Computed values

Formula & System & Functional & Remark & Dissociation energy D_0 [eV] \\
\hline
gas-phase fragmentation of CoClBr⁺ to Br⁺ and neutral CoCl & - & ωB97M-V//ωB97X-D3(BJ) & not checked against measurements & 4.60 \\
gas-phase dissociation Ir(EtCp)(C2H4)2⁻ → Ir(EtCp)(C2H4)⁻ + C2H4 & - & ωB97M-V//ωB97X-D3(BJ) & not checked against measurements; the ion is at best metastable & 0.61 \\
gas-phase dissociation InMe(OSiMe3)⁻ → InMe + OSiMe3⁻ & - & ωB97M-V//ωB97X-D3(BJ) & not checked against measurements & 1.70 \\
gas-phase dissociation C5Me5⁺ → C10H14 (SMILES C=C1C(C)=C(C)C(C)=C1C) + H⁺ & parent molecule: pentamethylcyclopentadienyl radical & ωB97M-V//ωB97X-D3(BJ) & not checked against measurements & 8.83 \\